DFT results

* (Ca, Hf)-codoped w-Al0.67Sc0.33N with Ca on 8.33% and Hf on 8.33% of cation sites, unstressed single-domain crystal, disorder represented by a single Al24Sc16Hf4Ca4N48 quasirandom cell: DFT-r2SCAN (remark: not checked against measurements) e31 piezoelectric coefficient -0.72 C/m2, e15 piezoelectric coefficient -0.19 C/m2, piezoelectric modulus e31,f of a laterally clamped film -3.24 C/m2
* polar orthorhombic (Pca21) HfO2 with Er on 18.8% of the cation sites and compensating vacancies on 4.69% of the O sites, stress-free, one quasi-random Hf26Er6O61 cell, single domain, axis 1 the long one and 3 along the polarization as counted from fluorite: DFT-HSE06 (remark: not checked against measurements; the polar phase is strongly distorted) e31 piezoelectric coefficient 0.37 C/m2, e32 piezoelectric coefficient -0.07 C/m2, e15 piezoelectric coefficient 0.24 C/m2, e24 piezoelectric coefficient 0.63 C/m2